Formula  Symmetry  Functional  Result  measured
rock-salt niobium carbide  -  DFT (PBE)  elastic stiffness c44 165.6 GPa; Poisson's ratio from the Hill-averaged bulk and shear moduli 0.227; longitudinal acoustic velocity (polycrystalline average) 8.593 km/s; vt (polycrystal) 5.110 km/s; ΘD (elastic) 751.5 K  C44 = 150 GPa (rock salt, single crystal), Poisson's ratio = 0.229, Debye temperature = 637 K (NaCl type, 298 K, diffraction, X-ray Debye-Waller factors)
LiAlSn2O6  R3  SevenNet-l3i5 (machine-learned potential)  elastic stiffness c44 70.90 GPa; Poisson's ratio from the Hill-averaged bulk and shear moduli 0.271; longitudinal acoustic velocity (polycrystalline average) 6.632 km/s; vt (polycrystal) 3.716 km/s; ΘD (elastic) 554.9 K  -
RuCuAl  I4mm  PET-OMat-S (machine-learned potential)  elastic stiffness c44 95.99 GPa; Poisson's ratio from the Hill-averaged bulk and shear moduli 0.353  -
CdPbSSe  R3m  SevenNet-l3i5 (machine-learned potential)  elastic stiffness c44 20.25 GPa; Poisson's ratio from the Hill-averaged bulk and shear moduli 0.324; longitudinal acoustic velocity (polycrystalline average) 3.191 km/s; vt (polycrystal) 1.628 km/s; ΘD (elastic) 184.9 K  -
CsCl-type RuV  -  DFT-LDA  elastic stiffness c44 110.5 GPa  -
Ga₂InPAs₂  P3m1  SevenNet-l3i5 (machine-learned potential)  elastic stiffness c44 26.68 GPa; Poisson's ratio from the Hill-averaged bulk and shear moduli 0.278; estimated Vickers hardness (empirical correlation) 4.475 GPa; longitudinal acoustic velocity (polycrystalline average) 4.435 km/s; vt (polycrystal) 2.459 km/s; ΘD (elastic) 280.5 K  -
fcc ruthenium  -  DFT (PBEsol)  elastic stiffness c44 263.7 GPa; Poisson's ratio from the Hill-averaged bulk and shear moduli 0.253; longitudinal acoustic velocity (polycrystalline average) 6.943 km/s; vt (polycrystal) 3.994 km/s; ΘD (elastic) 556.3 K  Ru (hcp, P63/mmc): Poisson's ratio = 0.25 (298 K, annealed), longitudinal speed of sound = 6530 m/s (293 K), transverse speed of sound = 3740 m/s; Ru (hexagonal, P63/mmc): Debye temperature = 600 K (approximate)
Sn6S5Se  P-3m1  MACE-MPA-0 (machine-learned potential)  elastic stiffness c44 33.24 GPa; Poisson's ratio from the Hill-averaged bulk and shear moduli 0.336; longitudinal acoustic velocity (polycrystalline average) 4.010 km/s; vt (polycrystal) 1.993 km/s; ΘD (elastic) 226.1 K  -
HgGeN₂  P3m1  PET-MAD-S 1.6 (machine-learned potential)  elastic stiffness c44 48.90 GPa  -
Cd₂GeSiO₆  R3  MACE-MPA-0 (machine-learned potential)  elastic stiffness c44 28.56 GPa; Poisson's ratio from the Hill-averaged bulk and shear moduli 0.340; longitudinal acoustic velocity (polycrystalline average) 6.016 km/s; vt (polycrystal) 2.965 km/s; ΘD (elastic) 442.0 K  -
Hf2NbC2N  P3m1  PET-MAD-S 1.6 (machine-learned potential)  elastic stiffness c44 179.2 GPa; Poisson's ratio from the Hill-averaged bulk and shear moduli 0.228; longitudinal acoustic velocity (polycrystalline average) 6.301 km/s; vt (polycrystal) 3.742 km/s; ΘD (elastic) 541.0 K  -
TiTaC2  P4/mmm  PET-OMat-S (machine-learned potential)  elastic stiffness c44 158.4 GPa  -
Al₆AgCo₃Ni₂  P-3m1  PET-OMat-S (machine-learned potential)  elastic stiffness c44 52.26 GPa; Poisson's ratio from the Hill-averaged bulk and shear moduli 0.331; longitudinal acoustic velocity (polycrystalline average) 5.961 km/s; vt (polycrystal) 2.998 km/s; ΘD (elastic) 430.4 K  -
Y3InN4  I4/mmm  PET-OMAD-S (machine-learned potential)  elastic stiffness c44 99.64 GPa; Poisson's ratio from the Hill-averaged bulk and shear moduli 0.234; longitudinal acoustic velocity (polycrystalline average) 6.683 km/s; vt (polycrystal) 3.937 km/s; ΘD (elastic) 539.7 K  -
VHfCSi  R3m  PET-OMat-S (machine-learned potential)  elastic stiffness c44 38.36 GPa; Poisson's ratio from the Hill-averaged bulk and shear moduli 0.352; longitudinal acoustic velocity (polycrystalline average) 5.333 km/s; vt (polycrystal) 2.546 km/s; ΘD (elastic) 356.9 K  -
NbTaAg₂O₆  R-3  MACE-MPA-0 (machine-learned potential)  elastic stiffness c44 66.90 GPa; Poisson's ratio from the Hill-averaged bulk and shear moduli 0.314; longitudinal acoustic velocity (polycrystalline average) 5.765 km/s; vt (polycrystal) 3.003 km/s; ΘD (elastic) 430.3 K  -
InScN₂  P4/mmm  MACE-MPA-0 (machine-learned potential)  elastic stiffness c44 119.7 GPa  -
Ba2RuTaO6  P4/mmm  PET-OMat-S (machine-learned potential)  elastic stiffness c44 80.94 GPa; Poisson's ratio from the Hill-averaged bulk and shear moduli 0.266; longitudinal acoustic velocity (polycrystalline average) 5.910 km/s; vt (polycrystal) 3.338 km/s; ΘD (elastic) 461.1 K  -
Al₄Cu₃Ni  P4/mmm  PET-OMat-S (machine-learned potential)  elastic stiffness c44 71.67 GPa; Poisson's ratio from the Hill-averaged bulk and shear moduli 0.384  -
Co₃Ge₂  P-6m2  PET-OMat-S (machine-learned potential)  elastic stiffness c44 52.67 GPa; Poisson's ratio from the Hill-averaged bulk and shear moduli 0.336; longitudinal acoustic velocity (polycrystalline average) 5.348 km/s; vt (polycrystal) 2.657 km/s; ΘD (elastic) 377.5 K  -
Ni₂MnSb  P6₃/mmc  SevenNet-0 (machine-learned potential)  elastic stiffness c44 4.24 GPa; Poisson's ratio from the Hill-averaged bulk and shear moduli 0.480  -
Hg₃Ca₂Si  R-3m  SevenNet-0 (machine-learned potential)  elastic stiffness c44 9.83 GPa  -
Cr4GaTlC2  P-6m2  PET-OMat-S (machine-learned potential)  elastic stiffness c44 84.74 GPa; Poisson's ratio from the Hill-averaged bulk and shear moduli 0.240; longitudinal acoustic velocity (polycrystalline average) 5.289 km/s; vt (polycrystal) 3.095 km/s; ΘD (elastic) 442.6 K  -
HgZnS2  P4/mmm  PET-OMAD-S (machine-learned potential)  elastic stiffness c44 32.26 GPa; Poisson's ratio from the Hill-averaged bulk and shear moduli 0.328; longitudinal acoustic velocity (polycrystalline average) 4.119 km/s; vt (polycrystal) 2.086 km/s; ΘD (elastic) 264.8 K  -